Simulation summary

Q: What does DFT (r2SCAN) give for a Zn atom (neighbours O at 1.87 and 1.99 Å; nearest metal Zn at 2.98 Å; 3.3 Å from the defect) with the most spin in its sphere at an O vacancy holding one H (charge 0; as H on metal; the missing O was bonded to 2 Ga and 1 Zn; nearest metals Ga at 1.7 Å, Zn at 2.0 Å, Ga at 2.9 Å, Zn at 3.0 Å and Zn at 3.3 Å) in a-GaZnO (Ga:Zn = 1:5) (remark: not checked against measurements; a learned potential made the glass; it may ionize in a larger cell; the isotropic part lacks core polarization; this form is never the stable one in HSE06)?
A: The ⁶⁷Zn isotropic hyperfine parameter A_iso is 640 MHz, the smallest-magnitude ⁶⁷Zn A-tensor principal component is 632 MHz, the intermediate-magnitude principal value of the ⁶⁷Zn hyperfine tensor is 633 MHz and the ⁶⁷Zn hyperfine coupling A_zz (largest-magnitude principal value) is 657 MHz.

Task: estimate the LAK on r2SCAN geometries result for a Zn atom (neighbours O at 1.96, 2.00, 2.01 and 2.06 Å; nearest metal In at 3.00 Å; 5.05 Å from the defect) at an O vacancy holding one H (charge 0; as H on metal; the missing O was bonded to 2 In and 1 Ga; nearest metals Ga at 1.9 Å, In at 2.3 Å, In at 2.4 Å, In at 2.9 Å and Ga at 3.2 Å) in a-InGaZnO₄ (low density, 5.24 g/cc) (remark: not checked against measurements; a learned potential made the glass; the isotropic part lacks core polarization; this form is never the stable one in HSE06).
Answer: ⁶⁷Zn isotropic hyperfine parameter A_iso 27.0 MHz, smallest-magnitude ⁶⁷Zn A-tensor principal component 25.7 MHz, intermediate-magnitude principal value of the ⁶⁷Zn hyperfine tensor 25.9 MHz and ⁶⁷Zn hyperfine coupling A_zz (largest-magnitude principal value) 29.3 MHz